Computed values

rutile WO2 in P42/mnm, tetragonal; LDA; DOS within ~0.2 eV of EF: 0.236 states/eV per atom; G_Hill: 159.5 GPa; E_VRH: 413.2 GPa; elastic stiffness constant C11: 481.1 GPa; elastic stiffness constant C12: 381.4 GPa; elastic stiffness constant C13: 187.0 GPa
Mo1 N2 Ti3 in Imm2, orthorhombic, under uniaxial strain of +3% in the [001] direction; r2SCAN; DOS within ~0.2 eV of EF: 0.670 states/eV per atom; elastic strain energy: 6.629 meV atom⁻¹; σ_uniaxial (tensile > 0): 6.039 GPa
La2ScMo in Pmm2; LDA; DOS within ~0.2 eV of EF: 1.405 states/eV per atom
Re3 W1 in P4/mmm, tetragonal; LAK; DOS within ~0.2 eV of EF: 0.789 states/eV per atom
Ni2 Pd1 Pt1 in I4/mmm, tetragonal; LDA; DOS within ~0.2 eV of EF: 1.654 states/eV per atom; mean carrier speed at the Fermi energy: 2.501 10⁵ m/s; spin polarization ratio near the Fermi energy: -59.54 %; largest local magnetic moment (spin contribution): 0.749 μB
Co1 Ga5 Y1 in P4/mmm, tetragonal; PBEsol; DOS within ~0.2 eV of EF: 0.300 states/eV per atom
delta′-NbN, initially P63/mmc; PW91; DOS within ~0.2 eV of EF: 0.205 states/eV per atom; mean carrier speed at the Fermi energy: 4.480 10⁵ m/s
Co3 Cu3 Sn2 in Pmm2, orthorhombic, ε = +2.4% along [100], all other strain components zero; PBE; DOS within ~0.2 eV of EF: 0.947 states/eV per atom; spin polarization ratio near the Fermi energy: -49.67 %; largest local magnetic moment (spin contribution): 1.139 μB
MgCu2-type BaPd2; WC+U (remark: doubtful); DOS within ~0.2 eV of EF: 0.221 states/eV per atom
B2 ZrRu in Pm-3m; PBEsol; DOS within ~0.2 eV of EF: 0.298 states/eV per atom
Au1 Ca6 N2 Si1 in Fm-3m, cubic; PBEsol; DOS within ~0.2 eV of EF: 0.582 states/eV per atom; G_Hill: 40.56 GPa; E_VRH: 99.49 GPa; elastic stiffness constant C11: 116.2 GPa; elastic stiffness constant C12: 32.89 GPa; elastic stiffness constant C44: 39.85 GPa
Se1 Sn1 Te1, two-dimensional crystal, strained +2.4% along both in-plane axes; PBEsol; DOS within ~0.2 eV of EF: 0.328 states/eV per atom; average in-plane stress (tensile positive): 1.437 N/m
TaS2, sheet; PBE; DOS within ~0.2 eV of EF: 0.488 states/eV per atom
Ge1 Se1 in F-43m, cubic; PBE; DOS within ~0.2 eV of EF: 0.184 states/eV per atom; mean carrier speed at the Fermi energy: 3.532 10⁵ m/s
B2 CoAl in Pm-3m, -0.5% biaxial strain in the (001) plane; PBE; DOS within ~0.2 eV of EF: 0.437 states/eV per atom; mean carrier speed at the Fermi energy: 3.147 10⁵ m/s; elastic strain energy: 0.613 meV atom⁻¹; average of the two in-plane principal stresses (tension taken as positive): -1.531 GPa
C2 Si1 Ta1 in P3m1, trigonal; PBE; DOS within ~0.2 eV of EF: 0.282 states/eV per atom
Ge2 W1 in I4/mmm, tetragonal; r2SCAN+D3(BJ); DOS within ~0.2 eV of EF: 0.201 states/eV per atom; mean carrier speed at the Fermi energy: 4.740 10⁵ m/s
Ge1 Pb3 Sn2 in I-4m2, tetragonal, under 3 GPa pressure; PBE+D3(BJ); DOS within ~0.2 eV of EF: 0.172 states/eV per atom
PtPdSn8 in C222, +2% uniaxial strain along [100]; PBEsol; DOS within ~0.2 eV of EF: 0.339 states/eV per atom; elastic strain energy: 2.345 meV atom⁻¹; σ_uniaxial (tensile > 0): 1.852 GPa
WGeSi in I4mm, +3% biaxial strain in the (001) plane, other dimensions held; PBEsol; DOS within ~0.2 eV of EF: 0.157 states/eV per atom; mean carrier speed at the Fermi energy: 4.575 10⁵ m/s; elastic strain energy: 38.09 meV atom⁻¹; average of the two in-plane principal stresses (tension taken as positive): 13.43 GPa
BaHfInSi2 in Cmmm, on the lattice of BaHfInGe2; PBE; DOS within ~0.2 eV of EF: 0.411 states/eV per atom
Br1 N1 Ti2 in P-6m2, hexagonal, -1% biaxial strain parallel to (0001); PBEsol; DOS within ~0.2 eV of EF: 0.561 states/eV per atom; mean carrier speed at the Fermi energy: 2.979 10⁵ m/s; elastic strain energy: 3.110 meV atom⁻¹; average of the two in-plane principal stresses (tension taken as positive): -3.848 GPa
B4 Co1 Fe3 in Imm2, orthorhombic, under uniaxial strain of +0.5% in the [100] direction; revPBE; DOS within ~0.2 eV of EF: 0.515 states/eV per atom; spin polarization ratio near the Fermi energy: -58.00 %; largest local magnetic moment (spin contribution): 1.728 μB
Ti3MoSi3Ge in Pmm2, +1.6% biaxial strain in the (100) plane; PBEsol; DOS within ~0.2 eV of EF: 0.614 states/eV per atom; elastic strain energy: 4.116 meV atom⁻¹; average of the two in-plane principal stresses (tension taken as positive): 2.898 GPa
F1 P1 Ta1 in P3m1, trigonal, under uniaxial strain of +2% in the [1-100] direction; PBE+D3(BJ); DOS within ~0.2 eV of EF: 0.666 states/eV per atom; mean carrier speed at the Fermi energy: 3.654 10⁵ m/s; elastic strain energy: 2.799 meV atom⁻¹; σ_uniaxial (tensile > 0): 2.703 GPa
Bi1 O6 Sc2 Ti1 in R32, rhombohedral, under 4 GPa pressure; r2SCAN (remark: doubtful); DOS within ~0.2 eV of EF: 0.159 states/eV per atom; spin polarization ratio near the Fermi energy: 94.24 %
FeCoPt2B4 in Pm; r2SCAN; DOS within ~0.2 eV of EF: 0.211 states/eV per atom
Pt3Al in Pm-3m, on the lattice of Pt3Ga; RPBE+SOC; DOS within ~0.2 eV of EF: 0.671 states/eV per atom; mean carrier speed at the Fermi energy: 3.420 10⁵ m/s
ordered Hf0.5Zr0.5N in P4/mmm, tetragonal; LDA; DOS within ~0.2 eV of EF: 0.300 states/eV per atom; mean carrier speed at the Fermi energy: 10.34 10⁵ m/s; G_Hill: 173.4 GPa; E_VRH: 435.2 GPa; elastic stiffness constant C11: 518.6 GPa; elastic stiffness constant C12: 258.8 GPa
Mo1 Ni1 Si1 in F-43m, cubic; LDA; DOS within ~0.2 eV of EF: 1.852 states/eV per atom; mean carrier speed at the Fermi energy: 1.871 10⁵ m/s; largest local magnetic moment (spin contribution): 0.002 μB
Al2 Ga1 in P-3m1, trigonal; PW91; DOS within ~0.2 eV of EF: 0.390 states/eV per atom; mean carrier speed at the Fermi energy: 13.68 10⁵ m/s
ordered W0.25Mo0.75 in C2/m, monoclinic, -1.5% biaxial strain parallel to (010); PBEsol; DOS within ~0.2 eV of EF: 0.571 states/eV per atom; elastic strain energy: 11.60 meV atom⁻¹; average of the two in-plane principal stresses (tension taken as positive): -7.791 GPa